Calculated properties

Compound  Symmetry  Functional  Energy of formation [eV per atom]  measured
hexagonal Ge$_6$Mn$_6$Tm  P6/mmm, No. 191  r²SCAN  -0.3  -
hexagonal As$_3$Co$_4$In  P-6m2, No. 187  r2SCAN+rVV10  -0.1  -
triclinic MnO$_8$W$_2$Y  P-1, No. 2  r2SCAN+U  -2.6  -
tetragonal AlSc$_2$Si$_2$  P4/mbm, No. 127  r²SCAN  -0.7  -
rhombohedral S$_3$Sc$_2$  R-3, No. 148  r2SCAN+rVV10  -2.1  S3Sc2 (Fddd): formation enthalpy = -1171.5 kJ/mol (298 K)
LaRhO3  Pnma  r2SCANh  -2.4  -
tetragonal Er$_2$Mg$_2$Rh  I4/mmm, No. 139  r²SCAN  -0.5  -
rhombohedral CaCrF$_6$  R-3, No. 148  r2SCAN+U  -3.3  -
tetragonal O$_9$S$_2$Sb$_2$  P4$_1$2$_1$2, No. 92  HSE  -1.3  -
Ru2B3  P63/mmc  r²SCAN  -0.4  -
Mg2HgTe3  Imm2  HSEsol  -0.8  -
AgCuTiTe3  C2/m, monoclinic  r2SCAN+rVV10  -0.4  -
trigonal PdTc$_2$Zr$_3$  P-3m1, No. 164  r²SCAN  -0.5  -
orthorhombic O$_5$Sc$_2$Zr  Pnma, No. 62  HSE  -3.5  -
hexagonal Fe$_6$LuSn$_6$  P6/mmm, No. 191  r²SCAN  -0.1  -
CuCdSeI  Pna21  r2SCAN+rVV10  -0.4  -